DFT results

BaGa4O7 [Pmn21], Pb substituting for Ga (site 2 of 2), 1 in 16 by hybrid DFT (HSE06) => computed HOMO-LUMO energy gap ΔEHL 1.642 eV, total magnetic moment per cell 1 Bohr magnetons, maximum local spin moment 0.312 Bohr magnetons
dreyerite (VBiO₄), substitutional Ni on the Bi site (Ni_Bi), substitution level 1/8 by hybrid DFT (HSE06) => computed HOMO-LUMO energy gap ΔEHL 1.508 eV, total magnetic moment per cell 3 Bohr magnetons, maximum local spin moment 2.086 Bohr magnetons
Al₃Ga₅Se₇S [P3m1, trigonal], substitutional P on the Se site (P_Se) (site 3 of 7), 14.3% P doping by r2SCAN+D3(BJ) => computed HOMO-LUMO energy gap ΔEHL 0.000 eV
SrSi2-type BaSi₂, substitutional N on the Si site (N_Si), 3.12% N doping by optB88-vdW => computed HOMO-LUMO energy gap ΔEHL 0.000 eV